crystal & case & functional & remark & distance from the Li atom to its nearest neighbour, Se (charge -1) [Å] \\
\hline
orthorhombic GeSe & interstitial Li atom & DD-RSH-CAM & this charge state isn't settled & 2.41 \\